Computed values

r2SCAN+rVV10 predicts that an orthorhombic perovskite YScO3 (100)/rutile-type IrO2 (100) stack (remark: this method missed its lab check) has an out-of-plane ε∞ of the film of 4.43.
r2SCAN+rVV10 with HSE06 band edges gives trigonal SiO2 (01-11) with a B3 AlSb (110) overlayer a band offset VBM(AlSb) − VBM(SiO2) of 3.94 eV and a band offset CBM(AlSb) − CBM(SiO2) of -2.37 eV.
r2SCAN+rVV10 gives a film of Ni (111) on IrSi (010) (MnP type) an interface spacing of 1.91 Å.
r2SCAN+rVV10 with HSE06 band edges predicts that orthorhombic SiSe2 (100) with an orthorhombic CaNb2O4 (010) overlayer has a band offset VBM(CaNb2O4) − VBM(SiSe2) of 2.53 eV and a band offset CBM(CaNb2O4) − CBM(SiSe2) of 1.96 eV.
HSE06+SOC gives an In0.125Ga0.875N/Al0.125Ga0.875N heterostructure, pseudomorphic on GaN(10−10) a band offset CBM(Al0.125Ga0.875N) − CBM(In0.125Ga0.875N) of 0.421 eV, a calculated bandgap of In0.125Ga0.875N of 2.769 eV and a calculated bandgap of Al0.125Ga0.875N of 3.418 eV.
r²SCAN gives ZrNi2Si2 on SiGe (001) a specific interfacial energy of 1.24 J/m^2.
r2SCAN+rVV10 predicts that an orthorhombic La3TaO7 (110)/monoclinic PbTi3O7 (001) stack has a work of interfacial separation of 2.56 J/m^2, a shortest film–substrate distance of 1.76 Å and a potential step due to the interface dipole of -3.07 eV.
r2SCAN+rVV10 gives a film of Li (110) on B-terminated YB2 (0001) (aluminium diboride type) a work of separation (WoS) of 3.96 J/m^2, an effective work of adhesion min(W_sep, 2γ_metal) of 1.10 J/m^2, a Young's contact angle of 0 deg and an interface spacing of 1.42 Å.